First-principles data

As measured, B2S3 (monoclinic, P21/c) has a density of 1.95 g/cm³ (directly measured density). vdW-DF3-opt2 predicts that B₂S₃ (No. 188) has a D_calc of 2.14 g/cm^3 and a ΔE vs. competing phases of 86 meV atom⁻¹. DFT-r2SCAN predicts that Zr₄C₃As (No. 194) has a D_calc of 6.70 g/cm^3, a ΔE vs. competing phases of 2 meV atom⁻¹, an E_coh per atom of 7.14 eV/atom and a total DOS at the Fermi energy of 0.23 per eV per atom. Experiment gives MoO3 (Pnma) a density of 4.69 g/cm³ (298 K). r²SCAN+U predicts that beta-MoO₃ has a D_calc of 4.54 g/cm^3 and a ΔE vs. competing phases of -37 meV atom⁻¹. r²SCAN+rVV10 gives MnIn₁₈Ga₁₇As₃₅Se (No. 6) a D_calc of 5.48 g/cm^3, a ΔE vs. competing phases of 31 meV atom⁻¹, an E_coh per atom of 3.33 eV/atom and a total DOS at the Fermi energy of 0.00 per eV per atom. r²SCAN+rVV10 predicts that CsKAgTeBr (Cmc21) has a D_calc of 4.36 g/cm^3 and an E_coh per atom of 2.99 eV/atom. DFT-r2SCAN predicts that Ca₈As₂S₅ (No. 12) (spin-unpolarized) has a D_calc of 2.79 g/cm^3 and an E_coh per atom of 4.54 eV/atom. DFT-r2SCAN gives B2 IrGa a D_calc of 15.69 g/cm^3, a ΔE vs. competing phases of 11 meV atom⁻¹, an E_coh per atom of 5.41 eV/atom and a total DOS at the Fermi energy of 0.26 per eV per atom. DFT-r2SCAN predicts that CsTa14Nb4W16S4 (P4/mmm) has a D_calc of 14.41 g/cm^3, a ΔE vs. competing phases of 34 meV atom⁻¹ and a total DOS at the Fermi energy of 0.45 per eV per atom. r²SCAN+rVV10 gives Cs₂MgBr₄ (No. 62) a D_calc of 3.79 g/cm^3, a ΔE vs. competing phases of 25 meV atom⁻¹ and an E_coh per atom of 3.25 eV/atom. DFT-r2SCAN gives Zr₃B₂CS₂ (No. 156) a D_calc of 4.99 g/cm^3, a ΔE vs. competing phases of 209 meV atom⁻¹, an E_coh per atom of 6.53 eV/atom and a total DOS at the Fermi energy of 0.17 per eV per atom. r²SCAN+rVV10 gives KNaPtSiTe₄ (No. 140) a D_calc of 5.62 g/cm^3, a ΔE vs. competing phases of 90 meV atom⁻¹ and an E_coh per atom of 3.48 eV/atom. r²SCANh predicts that Ga₁₇Sn₆SbO₄₀ (No. 1) has a D_calc of 5.87 g/cm^3. r²SCAN+rVV10 predicts that RbSiF₅ (No. 19) has a D_calc of 3.53 g/cm^3, a ΔE vs. competing phases of 1 meV atom⁻¹ and an E_coh per atom of 4.88 eV/atom. In experiments on HfN (NaCl type, Fm-3m), the cohesive energy is 7.99 eV per atom. In experiments on HfN (cubic, Fm-3m), the density is 13.94 g/cm³ (theoretical density). DFT-r2SCAN predicts that HfN (No. 194) has a D_calc of 13.55 g/cm^3, an E_coh per atom of 7.34 eV/atom and a total DOS at the Fermi energy of 0.167 per eV per atom. DFT-r2SCAN predicts that KAlSe₂ (No. 140) has a D_calc of 3.55 g/cm^3 and an E_coh per atom of 3.70 eV/atom. DFT-r2SCAN gives KPt7CuHgSi8 (P1) a D_calc of 9.86 g/cm^3, an E_coh per atom of 5.13 eV/atom and a total DOS at the Fermi energy of 0.13 per eV per atom. DFT-r2SCAN predicts that W₃Ni₂CP (No. 227) has a D_calc of 14.31 g/cm^3, a ΔE vs. competing phases of 59 meV atom⁻¹, an E_coh per atom of 6.53 eV/atom and a total DOS at the Fermi energy of 0.48 per eV per atom. DFT-r2SCAN gives Zr6RuTe2 (P-62m) a D_calc of 7.69 g/cm^3, a ΔE vs. competing phases of 1 meV atom⁻¹, an E_coh per atom of 5.66 eV/atom and a total DOS at the Fermi energy of 0.67 per eV per atom. B3LYP gives Ca₁₅Sn₁₆RuO₄₈ (No. 146) a D_calc of 5.11 g/cm^3. Experimentally, Cu5Si (cubic, P4332) has a density of 7.9 g/cm³. DFT-r2SCAN gives Cu5Si (C2/m) a D_calc of 8.28 g/cm^3, a ΔE vs. competing phases of 34 meV atom⁻¹, an E_coh per atom of 4.06 eV/atom and a total DOS at the Fermi energy of 0.25 per eV per atom. DFT-r2SCAN gives TmCu₃I₃Cl₃ (No. 162) a D_calc of 4.75 g/cm^3 and a ΔE vs. competing phases of 19 meV atom⁻¹. DFT-r2SCAN gives CrHf2N4 (Fd-3m) a D_calc of 9.10 g/cm^3, a ΔE vs. competing phases of 292 meV atom⁻¹ and an E_coh per atom of 6.26 eV/atom. DFT-r2SCAN predicts that Nb2ZnC (P63/mmc) has a D_calc of 7.52 g/cm^3, a ΔE vs. competing phases of 81 meV atom⁻¹, an E_coh per atom of 5.92 eV/atom and a total DOS at the Fermi energy of 0.30 per eV per atom. DFT-r2SCAN gives KBaZrSbO₆ (No. 129) a D_calc of 5.87 g/cm^3, a ΔE vs. competing phases of -39 meV atom⁻¹ and an E_coh per atom of 5.55 eV/atom.